Calculated properties

HSE06 ΔSCF on r²SCAN geometries run on HfSiO4 [I41/amd], Ti on Hf's site next to a vacancy of Hf, charge -2, atom: O with 1 O at 1.49 Å, 1 Si at 1.71 Å and 1 Hf at 2.32 Å, 2.3 Å from the defect (remark: such values missed their lab check) finished: core-level O 1s binding-energy shift (relative to the perfect crystal) = 2.04 eV
TASK on r²SCAN geometries run on 3C polytype of SiC (F-43m) with selenium substituting for 6.25% of the carbon at a dopant density of 3.0×10²¹ cm⁻³, neutral dopants in a periodic supercell, undoped r2SCAN lattice parameters, without SOC (remark: the same calculation in HSE06 missed its lab check; the Fermi level is uncertain) finished: Fermi level above the valence band edge = 2.917 eV